Calculated properties

rVV10 run on Mo2SeTe3 [P3m1], neutral tellurium monovacancy (site 2 of 6), 36-atom host supercell finished: theoretical widest gap near the Fermi level = 0.254 eV, theoretical gap between filled and empty levels = 0.254 eV